DFT results

Within HSE06-D3(BJ)//r2SCAN+rVV10, the reaction O-H* + InMe3 → O-InMe2* + CH4 (first ligand exchange) on dried amorphous SiO2, with strained, exposed Si and 1.4 free OH per nm² (1.45 nm² cell) (remark: one patch of a glass that a learned potential made) is found to have a lowest unoccupied level of the slab (after the step, with any gaseous product gone, relative to vacuum) of -1.96 eV.